Q: What does PBEsol give for ordered Sn$_{0.625}$Si$_{0.375}$ (P$\bar{4}$3m)?
A: The volume per atom is 29.2 Å^3/atom.

Q: What does PBEsol give for rutile-type zirconia?
A: The a is 4.854 Å, the lattice parameter c is 3.243 Å, the crystallographic density D$_{x}$ is 5.356 g cm⁻³, the average nearest-neighbor distance is 2.098 Å, the minimum first-shell coordination distance d$_{min}$ of O is 2.098 Å and the longest O bond length in the first coordination shell is 2.100 Å.
When ZrO2 (phase not stated) is measured, the density is 5.68 g/cm³ (powder, 298 K).

Q: What does r²SCAN give for YScAlInN$_{4}$ (Cm) (under uniaxial strain of +2.4% in the [001] direction)?
A: The volume per atom is 12.2 Å^3/atom.

Q: What does LDA give for ordered CuIn$_{0.5}$Ga$_{0.5}$Se$_{2}$ (I$\bar{4}$) (under biaxial strain of +2% in the (001) plane)?
A: The strain energy per atom is 4.014 meV/atom and the mean in-plane normal stress in the tension-positive convention is 1.407 GPa.

Task: estimate the PBE+D3(BJ) result for SnSi4C5 (P3m1).
Answer: harmonic average of the effective mass of holes over crystal directions 0.610 m_e

Q: What does PBEsol give for CoRh (P4/mmm) (under 6 GPa)?
A: The net magnetization is 0.90 Bohr magnetons per atom.

Task: estimate the GW (G₀W₀@PBE) result for half-Heusler HfNiSi (under biaxial strain of -1.5% in the (001) plane).
Answer: calculated lowest direct bandgap 1.762 eV

Q: What does PET-OMat-S (machine-learned potential) give for CaIn (I4/mmm)?
A: The volume per atom is 28.7 Å^3/atom.

Task: estimate the PET-OMat-S (machine-learned potential) result for GeSi$_{2}$Sb$_{4}$ (P2$_{1}$/m) (remark: without LO-TO splitting).
Answer: highest-frequency Γ mode without LO–TO splitting 330 cm⁻¹

Task: estimate the r²SCAN result for ordered Ga$_{0.25}$Al$_{0.75}$As (Cm) (shear strain of +1.5% between the [001] and [010] directions).
Answer: electron band mass 0.17 m_e

Q: What does GFN1-xTB (tight binding) give for MgAg$_{6}$Cl$_{8}$ (Fm$\bar{3}$m) (under biaxial strain of +0.8% in the (110) plane)?
A: The strain energy per atom is 0.494 meV/atom and the mean in-plane normal stress in the tension-positive convention is 0.445 GPa.

Q: What does SCAN give for ordered Ga$_{0.5}$Al$_{0.5}$As$_{0.5}$Sb$_{0.5}$ (R3m) (under biaxial strain of -1% in the (0001) plane)?
A: The calculated E$_{g}$ is 0.00 eV.

Q: What does PBEsol give for ordered Hf$_{0.25}$Ti$_{0.75}$Si$_{0.5}$Ge$_{0.5}$ (Pm) (under uniaxial strain of +2% in the [100] direction)?
A: The volume per atom is 15.9 Å^3/atom.

Q: What does PBEsol give for AuCoSn$_{2}$ (Pmma)?
A: The volume per atom is 19.2 Å^3/atom.

Task: estimate the LDA result for ordered Al$_{0.5}$In$_{0.5}$Sb (P$\bar{4}$m2) (under uniaxial strain of +1.5% in the [001] direction).
Answer: strain energy per atom 1.001 meV/atom and uniaxial tensile stress (negative in compression) 0.710 GPa

Task: estimate the PBEsol result for strontium zirconate (Cmcm).
Answer: crystallographic density D$_{x}$ 5.477 g cm⁻³, average nearest-neighbor distance 2.187 Å, a 8.139 Å, b 8.244 Å, lattice parameter c 8.200 Å and minimum nearest-neighbour distance for Zr 2.088 Å
As measured, SrZrO3 (orthorhombic-I perovskite, Pnma) has a density of 5.46 g/cm³ (298 K, theoretical density).

Task: estimate the PET-OMat-S (machine-learned potential) result for HfWTe$_{8}$ (P422).
Answer: volume per atom 30.3 Å^3/atom

Task: estimate the PET-MAD-S 1.6 (machine-learned potential) result for Pb$_{2}$SnHfO$_{6}$ (R3m) (under uniaxial strain of -4.5% in the [11$\bar{2}$0] direction).
Answer: volume per atom 13.8 Å^3/atom

Q: What does LDA+U give for InCu$_{3}$O$_{2}$ (Cmme)?
A: The average DOS within approximately ±0.4 eV of the Fermi level is 0.185 states/eV per atom.

Q: What does PBE give for SnGe (P63mc)?
A: The volume per atom is 30.3 Å^3/atom.

Task: estimate the PBEsol result for CoPt$_{2}$Ni (P3m1) (under biaxial strain of -3% in the (0001) plane).
Answer: average DOS within approximately ±0.2 eV of the Fermi level 1.163 states/eV per atom, average electron speed at the Fermi level 3.350 10⁵ m/s, near-E$_{F}$ spin polarization -66.55 %, highest spin magnetic moment among all atomic sites 1.893 μB, strain energy per atom 41.61 meV/atom and mean in-plane normal stress in the tension-positive convention -18.56 GPa

Task: estimate the PBEsol result for Li$_{2}$TiWO$_{6}$ (R3) (under 9 GPa).
Answer: a 4.976 Å, lattice parameter c 13.46 Å, crystallographic density D$_{x}$ 5.895 g cm⁻³, average nearest-neighbor distance 1.868 Å, minimum first-shell coordination distance d$_{min}$ of Li 1.997 Å and longest Li bond length in the first coordination shell 2.133 Å

Task: estimate the r²SCAN result for chalcopyrite cadmium germanium arsenide (I$\bar{4}$2d).
Answer: volume per atom 25.3 Å^3/atom

Task: estimate the PBE result for lead titanate (Amm2) (under biaxial strain of +1% in the (001) plane).
Answer: strain energy per atom 2.301 meV/atom and mean in-plane normal stress in the tension-positive convention 2.793 GPa

Q: What does r²SCAN give for CoAgAl$_{2}$ (P4/mmm)?
A: The wavenumber of the lowest-lying optical phonon at the Brillouin zone centre (negative if imaginary) is 91.92 cm⁻¹.

Task: estimate the PBE result for BaSrHfZrO6 (P2/m).
Answer: calculated E$_{g}$ 3.37 eV

Task: estimate the PBE result for CoCuAl (Imma) (under 12 GPa).
Answer: net magnetization 0.29 Bohr magnetons per atom

Task: estimate the r²SCAN result for Cs2PbSnF6 (P4/mmm).
Answer: harmonic average of the effective mass of holes over crystal directions 0.308 m_e

Q: What does PBE+D3(BJ) give for SiCO$_{4}$ (Cmmm) (remark: without LO-TO splitting)?
A: The highest-frequency Γ mode without LO–TO splitting is 995 cm⁻¹.

Q: What does PBE give for K$_{4}$BeP$_{2}$ (R$\bar{3}$m)?
A: The E$_{form}$ is -0.39 eV per atom.

Task: estimate the PBEsol result for a two-dimensional structure of lead(II) oxide.
Answer: VBM depth below vacuum 4.69 eV

Q: What does EAM (force field) give for Fe$_{2}$Co$_{2}$Pd$_{3}$Ni (P2/m) (under biaxial strain of +1.6% in the (001) plane)?
A: The volume per atom is 13.0 Å^3/atom.